- reaction Ru(hfac)2(CO)* → Ru(hfac)(CO)* + hfac* on Ru(0001), hfac: hexafluoroacetylacetonate: harmonic transition-state theory on r2SCAN+rVV10//rev-vdW-DF2 (remark: the same calculation in rev-vdW-DF2 missed its lab check on barriers; the saddle has no imaginary mode on a rigid slab) log10 of the forward rate coefficient in s⁻¹ at 200 °C 1.7, log10 of the forward rate coefficient in s⁻¹ at 300 °C 3.8, log10 of the forward rate coefficient in s⁻¹ at 400 °C 5.2, log10 kb (s⁻¹ per site, unit coverages) at 300 °C 3.7
- elementary step *Ti(NH₃)I₂ → *Ti(NH₂)(HI)I on the N/Ti-terminated (100) surface of TiN: harmonic transition-state theory on optB88-vdW//rev-vdW-DF2 (remark: the same calculation in rev-vdW-DF2 missed its lab check on barriers; only an estimate, as no saddle converged) log10 of the forward rate coefficient in s⁻¹ at 200 °C 2.3, log10 of the forward rate coefficient in s⁻¹ at 300 °C 4.2, log10 of the forward rate coefficient in s⁻¹ at 400 °C 5.5, log₁₀ of the backward rate constant kb (s⁻¹) at 300 °C 13.1
- elementary step CH₃O* → CH₃* + O* at the Al/Rh-terminated (110) surface of RhAl: harmonic transition-state theory on optB88-vdW//rev-vdW-DF2 (remark: the same calculation in rev-vdW-DF2 missed its lab check on barriers) log10 of the forward rate coefficient in s⁻¹ at 200 °C 0.0, log10 of the forward rate coefficient in s⁻¹ at 300 °C 2.3, log10 of the forward rate coefficient in s⁻¹ at 400 °C 3.9, log10 kb (s⁻¹ per site, unit coverages) at 300 °C -0.9
- step in which adsorbed CH₃N(CH)CH₂ and adsorbed O react to give adsorbed CH₃N(C)CH₂ and adsorbed OH on Mo(110): harmonic transition-state theory on rev-vdW-DF2 (remark: this method missed its lab check on barriers) 200 °C forward rate constant per site at unit coverages, log10(k/s⁻¹) 1.5, 300 °C forward rate constant per site at unit coverages, log10(k/s⁻¹) 3.5, 400 °C forward rate constant per site at unit coverages, log10(k/s⁻¹) 4.9, log10 kb (s⁻¹ per site, unit coverages) at 300 °C 10.3
- Ta(NH₃)F₃* → Ta(NH₂)F₃* + H* on the N-terminated ε-TaN(101̄1) surface: harmonic transition-state theory on rev-vdW-DF2 (remark: this method missed its lab check on barriers) log10 of the forward rate coefficient in s⁻¹ at 200 °C 6.5, log10 of the forward rate coefficient in s⁻¹ at 300 °C 7.6, log10 of the forward rate coefficient in s⁻¹ at 400 °C 8.4, log10 kb (s⁻¹ per site, unit coverages) at 300 °C -6.5
- scission of surface-bound SiCl₂N(CH₃)₂ into surface-bound N(CH₃)₂ and SiCl₂ on the Co/Si termination of CoSi(100): harmonic transition-state theory on rev-vdW-DF2 (remark: this method missed its lab check on barriers) log10 of the forward rate coefficient in s⁻¹ at 200 °C 5.0, log10 of the forward rate coefficient in s⁻¹ at 300 °C 6.5, log10 of the forward rate coefficient in s⁻¹ at 400 °C 7.6, log10 kb (s⁻¹ per site, unit coverages) at 300 °C 9.7
- the reaction Rh(cyclo[CCHCHCHCH])(CO)2* → Rh(CO)2* + cyclo[CCHCHCHCH]* on Rh(211): harmonic transition-state theory on optB88-vdW//rev-vdW-DF2 (remark: the same calculation in rev-vdW-DF2 missed its lab check on barriers; the saddle has no imaginary mode on a rigid slab; the barrier may be too low, as DFT didn't follow the whole path) log10 of the forward rate coefficient in s⁻¹ at 200 °C 4.5, log10 of the forward rate coefficient in s⁻¹ at 300 °C 5.9, log10 of the forward rate coefficient in s⁻¹ at 400 °C 7.0, log10 kb (s⁻¹ per site, unit coverages) at 300 °C 5.2
- the reaction CH3NC(CH3)NCH2* → CH3CNCH3* + CH2N* on Al-terminated θ-CuAl2(001): harmonic transition-state theory on optB88-vdW//rev-vdW-DF2 (remark: the same calculation in rev-vdW-DF2 missed its lab check on barriers) log10 of the forward rate coefficient in s⁻¹ at 200 °C 3.9, log10 of the forward rate coefficient in s⁻¹ at 300 °C 5.4, log10 of the forward rate coefficient in s⁻¹ at 400 °C 6.5, log10 kb (s⁻¹ per site, unit coverages) at 300 °C 3.9, log10 of the reaction probability per gas-surface collision at 300 °C 0.0
- SiH₂F* → SiHF* + H* on the Si-terminated C54-TiSi₂(111) surface: harmonic transition-state theory on RPBE//rev-vdW-DF2 log10 of the forward rate coefficient in s⁻¹ at 200 °C 11.5, log10 of the forward rate coefficient in s⁻¹ at 300 °C 11.8, log10 of the forward rate coefficient in s⁻¹ at 400 °C 12.0, log10 kb (s⁻¹ per site, unit coverages) at 300 °C 8.5
- the reaction SiH2Cl2* → SiHCl2* + H* on Si-terminated PtSi(011) (axes b < a < c): harmonic transition-state theory on RPBE//rev-vdW-DF2 (remark: the reactant is unbound in this method, so this means little) log10 of the forward rate coefficient in s⁻¹ at 200 °C 9.1, log10 of the forward rate coefficient in s⁻¹ at 300 °C 9.6, log10 of the forward rate coefficient in s⁻¹ at 400 °C 10.0
- reaction cyclo[CH(SiCl3)CHCHCHCH]* → (Cp)* + SiCl3* on Ni/Si-terminated NiSi(010) (axes b < a < c): harmonic transition-state theory on optB88-vdW//rev-vdW-DF2 (remark: the same calculation in rev-vdW-DF2 missed its lab check on barriers) log10 of the forward rate coefficient in s⁻¹ at 200 °C -4.7, log10 of the forward rate coefficient in s⁻¹ at 300 °C -1.4, log10 of the forward rate coefficient in s⁻¹ at 400 °C 0.9, log10 kb (s⁻¹ per site, unit coverages) at 300 °C -4.9, log10 of the reaction probability per gas-surface collision at 300 °C -1.3
- H atom transfer from adsorbed CH₃N(CH₂)CH₃ to the Al-terminated Al₃Ti(110) surface, leaving CH₃N(CH)CH₃*: harmonic transition-state theory on rev-vdW-DF2 (remark: this method missed its lab check on barriers) log10 of the forward rate coefficient in s⁻¹ at 200 °C 4.5, log10 of the forward rate coefficient in s⁻¹ at 300 °C 6.0, log10 of the forward rate coefficient in s⁻¹ at 400 °C 7.1, log10 kb (s⁻¹ per site, unit coverages) at 300 °C 10.1
- dissociative splitting of H₂(ads) to 2 H(ads) over Si-terminated Mo₃Si (110): harmonic transition-state theory on r2SCAN+rVV10//rev-vdW-DF2 (remark: the same calculation in rev-vdW-DF2 missed its lab check on barriers) log10 of the forward rate coefficient in s⁻¹ at 200 °C 11.1, log10 of the forward rate coefficient in s⁻¹ at 300 °C 11.4, log10 of the forward rate coefficient in s⁻¹ at 400 °C 11.6, log10 kb (s⁻¹ per site, unit coverages) at 300 °C 13.1, log10 of the reaction probability per gas-surface collision at 300 °C -0.4
- splitting of cyclo[CH₂CH₂CHCHCH] into cyclopentadiene and atomic hydrogen on nickel (111) (all species adsorbed): harmonic transition-state theory on RPBE//rev-vdW-DF2 log10 of the forward rate coefficient in s⁻¹ at 200 °C 8.5, log10 of the forward rate coefficient in s⁻¹ at 300 °C 9.2, log10 of the forward rate coefficient in s⁻¹ at 400 °C 9.8, log10 kb (s⁻¹ per site, unit coverages) at 300 °C 7.8
- conversion of the ring species cyclo[CH(CH₂CH₃)CH₂CH₂CH₂CH₂]* to cyclo[C(CH₂CH₃)CH₂CH₂CH₂CH₂]* with release of H* onto Ir(111): harmonic transition-state theory on r2SCAN+rVV10//rev-vdW-DF2 (remark: the same calculation in rev-vdW-DF2 missed its lab check on barriers; further bonds break past the saddle) log10 of the forward rate coefficient in s⁻¹ at 200 °C 6.1, log10 of the forward rate coefficient in s⁻¹ at 300 °C 7.3, log10 of the forward rate coefficient in s⁻¹ at 400 °C 8.1, log10 kb (s⁻¹ per site, unit coverages) at 300 °C 7.2, log10 of the reaction probability per gas-surface collision at 300 °C -0.3
- the reaction HCN* → CN* + H* on Co/Si-terminated CoSi2(110): harmonic transition-state theory on optB88-vdW//rev-vdW-DF2 (remark: the same calculation in rev-vdW-DF2 missed its lab check on barriers) log10 of the forward rate coefficient in s⁻¹ at 200 °C 4.8, log10 of the forward rate coefficient in s⁻¹ at 300 °C 6.2, log10 of the forward rate coefficient in s⁻¹ at 400 °C 7.3, log10 kb (s⁻¹ per site, unit coverages) at 300 °C 8.3, log10 of the reaction probability per gas-surface collision at 300 °C -0.1
- the reaction CCO* → C2* + O* on Pt(111): harmonic transition-state theory on RPBE//rev-vdW-DF2 log10 of the forward rate coefficient in s⁻¹ at 200 °C -32.3, log10 of the forward rate coefficient in s⁻¹ at 300 °C -24.6, log10 of the forward rate coefficient in s⁻¹ at 400 °C -19.1, log10 kb (s⁻¹ per site, unit coverages) at 300 °C 0.4
- the reaction HCO* → CH* + O* on Al/Ir-terminated IrAl(110): harmonic transition-state theory on RPBE//rev-vdW-DF2 log10 of the forward rate coefficient in s⁻¹ at 200 °C -0.3, log10 of the forward rate coefficient in s⁻¹ at 300 °C 2.0, log10 of the forward rate coefficient in s⁻¹ at 400 °C 3.6, log10 kb (s⁻¹ per site, unit coverages) at 300 °C 3.1
- reaction MoCp(NH)* → Mo(NH)* + (Cp)* on Mo/N-terminated β-Mo2N(001): harmonic transition-state theory on RPBE//rev-vdW-DF2 (remark: the saddle has no imaginary mode on a rigid slab; close to its periodic image, so may depend on the cell's size; a much lower path may exist; DFT didn't follow the whole path) log10 of the forward rate coefficient in s⁻¹ at 200 °C -13.5, log10 of the forward rate coefficient in s⁻¹ at 300 °C -9.0, log10 of the forward rate coefficient in s⁻¹ at 400 °C -5.8
- the reaction HCOOH* → HCOO* + H* on W(110): harmonic transition-state theory on RPBE//rev-vdW-DF2 log10 of the forward rate coefficient in s⁻¹ at 200 °C 7.8, log10 of the forward rate coefficient in s⁻¹ at 300 °C 8.8, log10 of the forward rate coefficient in s⁻¹ at 400 °C 9.5, log10 kb (s⁻¹ per site, unit coverages) at 300 °C -0.9, log10 of the reaction probability per gas-surface collision at 300 °C -2.6
- bond cleavage in adsorbed SiF₄ yielding SiF₃* + F* on the Mo/Si termination of tetragonal MoSi₂(110): harmonic transition-state theory on r2SCAN+rVV10//rev-vdW-DF2 (remark: the same calculation in rev-vdW-DF2 missed its lab check on barriers; DFT didn't follow the whole path) log10 of the forward rate coefficient in s⁻¹ at 200 °C 6.1, log10 of the forward rate coefficient in s⁻¹ at 300 °C 7.1, log10 of the forward rate coefficient in s⁻¹ at 400 °C 7.9, log10 kb (s⁻¹ per site, unit coverages) at 300 °C 4.3, log10 of the reaction probability per gas-surface collision at 300 °C -4.8
- H atom transfer from adsorbed CH₃CH to the Si-terminated NbSi₂(101̄2) surface, leaving CH₃C*: harmonic transition-state theory on rev-vdW-DF2 (remark: this method missed its lab check on barriers) log10 of the forward rate coefficient in s⁻¹ at 200 °C 9.1, log10 of the forward rate coefficient in s⁻¹ at 300 °C 9.8, log10 of the forward rate coefficient in s⁻¹ at 400 °C 10.3, log10 kb (s⁻¹ per site, unit coverages) at 300 °C 7.3
- the reaction CH2NCH* → CH2NC* + H* on Si-terminated NiSi2(111): harmonic transition-state theory on rev-vdW-DF2 (remark: this method missed its lab check on barriers; the surface itself rearranges) log10 of the forward rate coefficient in s⁻¹ at 200 °C 2.4, log10 of the forward rate coefficient in s⁻¹ at 300 °C 4.5, log10 of the forward rate coefficient in s⁻¹ at 400 °C 5.9
- RhCl* → Rh* + Cl* dissociation on Si-terminated RhSi(011) (MnP type, axes b < a < c): harmonic transition-state theory on optB88-vdW//rev-vdW-DF2 (remark: the same calculation in rev-vdW-DF2 missed its lab check on barriers) log10 of the forward rate coefficient in s⁻¹ at 200 °C 9.7, log10 of the forward rate coefficient in s⁻¹ at 300 °C 10.2, log10 of the forward rate coefficient in s⁻¹ at 400 °C 10.6, log10 kb (s⁻¹ per site, unit coverages) at 300 °C 10.4